Computed values

Q: What does PBEsol give for NbZr2C [#194]?
A: The volume is 16.9 Å³/atom.

Task: estimate the SevenNet-l3i5+D3(BJ) (machine-learned potential) result for Na2La2Sn3O10 [I4/mmm].
Answer: volume 14.2 Å³/atom

Q: What does PBE give for CSi3 [#160] (under biaxial strain of +1.2% in the (0001) plane)?
A: The density of states within about 0.2 eV of the Fermi level is 0.175 states/eV per atom, the mean Fermi velocity is 5.865 10⁵ m/s and the mean in-plane stress, positive in tension is 1.737 GPa.

Q: What does PBEsol give for Pb5S2Se2Te [#107] (I4mm configuration, 40% heteroatomic pairs)?
A: The energy relative to the I4mm order with 60% unlike pairs is 4.252 meV/atom.

Task: estimate the HSE06 result for Hf2ZnMgO6 [#146].
Answer: computed smallest direct gap 6.386 eV

Q: What does PET-OMat-S (machine-learned potential) give for InGaO3 [R-3] (-1.6% uniaxial strain along [1-100])?
A: The energy relative to the unstrained cell is 1.986 meV/atom and the uniaxial stress, positive in tension is -3.372 GPa.

Task: estimate the PBEsol result for CrB-type vanadium monoboride (under biaxial strain of +0.75% in the (001) plane).
Answer: density of states within about 0.2 eV of the Fermi level 0.315 states/eV per atom and mean Fermi velocity 3.832 10⁵ m/s

Task: estimate the PBEsol result for V3ZrO8 [#12] (under uniaxial strain of -1% in the [010] direction).
Answer: density of states within about 0.4 eV of the Fermi level 0.524 states/eV per atom, spin polarisation near the Fermi level 86.75 %, largest spin moment on one atom 1.027 μB, energy relative to the unstrained cell 0.801 meV/atom and uniaxial stress, positive in tension -2.870 GPa

Task: estimate the HSE06@PBE result for Sn4GeSiO8 [#156].
Answer: computed smallest direct gap 2.209 eV

Q: What does r²SCAN give for Ru3NbTaTi [#38] (under biaxial strain of -3.6% in the (010) plane)?
A: The longest distance from Ti to its first shell of neighbours is 2.733 Å and the strain normal to the (010) plane is 4.041 %.

Task: estimate the LDA result for ordered Sn0.2Si0.8C [#119] (remark: doubtful).
Answer: hole mass (harmonic mean over directions) 0.531 m_e

Q: What does WC give for thortveitite-type magnesium pyroarsenate (under uniaxial strain of +2% in the [100] direction, other dimensions fixed)?
A: The electron effective mass is 0.38 m_e.

Q: What does GW (G0W0 from PBE) give for tetragonal zirconium dioxide?
A: The computed smallest direct gap is 5.651 eV.
Measurements on ZrO2 (tetragonal, P42/nmc) find a smallest direct gap of 5.87 eV (film, nanostructure, 5 nm layers in Al2O3 nanolaminate, Al2O3 absorption subtracted, optical transmission and reflection).

Q: What does PBE give for ordered Cd0.75Zn0.25 [#221] (remark: doubtful)?
A: The mean Fermi velocity is 14.69 10⁵ m/s.

Q: What does r²SCAN give for In2AgIrBa [#107] (under uniaxial strain of -1% in the [110] direction)?
A: The mean transverse strain is 0.369 %.

Task: estimate the PBEsol result for GaSc2N3 [#139] (under uniaxial strain of -3.6% in the [001] direction).
Answer: computed smallest direct gap 0.347 eV

Q: What does PBEsol+D3 give for Cd4Mg3SeTe6 [#8]?
A: The computed band gap is 1.43 eV.

Task: estimate the PET-OMAD-S (machine-learned potential) result for Nb5C2N3 [Immm] (-2.4% biaxial strain in the (001) plane).
Answer: energy relative to the unstrained cell 21.98 meV/atom and mean in-plane stress, positive in tension -13.93 GPa

Q: What does HSE06@PBE give for Li8SiGeO8 [Amm2]?
A: The computed band gap is 6.50 eV.

Task: estimate the SevenNet-0+D3(BJ) (machine-learned potential) result for Zn2CdMg2O5 [#160] (under uniaxial strain of +2% in the [11-20] direction, other dimensions fixed).
Answer: energy relative to the unstrained cell 2.715 meV/atom and uniaxial stress, positive in tension 3.348 GPa

Task: estimate the PET-OMat-S (machine-learned potential) result for AlBNAs [#160] (under biaxial strain of -0.75% in the (10-10) plane).
Answer: lowest optical phonon at the zone centre (negative if imaginary) 150.6 cm⁻¹

Task: estimate the PBE result for MnCr2O4 (manganese chromite) [#227].
Answer: magnetic moment 0.14 μB/atom
Experiment gives it a saturation moment per atom of 0.171 μB (spinel, net moment below Curie temperature, conical spiral structure).

Q: What does PET-MAD-S 1.6 (machine-learned potential) give for GaInS3 [#194]?
A: The formation energy is -0.67 eV/atom.

Q: What does r²SCAN+D3(BJ) give for CuSnCd2O4 [#99]?
A: The formation energy is -0.98 eV/atom.

Task: estimate the SevenNet-0 (machine-learned potential) result for Ti5S8 [#12] (under biaxial strain of -1.2% in the (001) plane).
Answer: energy relative to the unstrained cell 1.903 meV/atom and mean in-plane stress, positive in tension -1.414 GPa

Q: What does PBEsol give for CuBiSeO [#129] (under biaxial strain of -3% in the (110) plane)?
A: The energy relative to the unstrained cell is 14.80 meV/atom and the mean in-plane stress, positive in tension is -4.727 GPa.

Task: estimate the HSE06 result for PdKCsBr4 [#47] (strained +2.25% in shear between [100] and [010]).
Answer: computed band gap 2.57 eV

Q: What does MACE-MPA-0 (machine-learned potential) give for MnSnTe3 [R3] (remark: doubtful: it relaxed to a cell whose proportions differ from the given one's by over 8%)?
A: The shear modulus (Hill average) is 11.42 GPa, the Young's modulus (Hill average) is 29.36 GPa, the elastic constant C11 is 47.34 GPa, the elastic constant C12 is 21.26 GPa, the elastic constant C13 is 13.54 GPa and the elastic constant C33 is 26.09 GPa.

Q: What does vdW-DF-C09 give for ordered VS1.5Se0.5 [#156] (cell parameters taken from Hf2S3Se)?
A: The magnetic moment is 0.35 μB/atom.

Task: estimate the PBE result for a two-dimensional structure of WSe2 (tungsten diselenide) (cell parameters taken from WS2).
Answer: ionization potential 4.97 eV

Q: What does PBE+D3(BJ) give for ZrSnS2Se2 [P2/m]?
A: The shortest distance from Se to its first shell of neighbours is 2.685 Å and the longest distance from Se to its first shell of neighbours is 2.745 Å.

Task: estimate the PBEsol result for Co2FeMn [#123].
Answer: volume 11.1 Å³/atom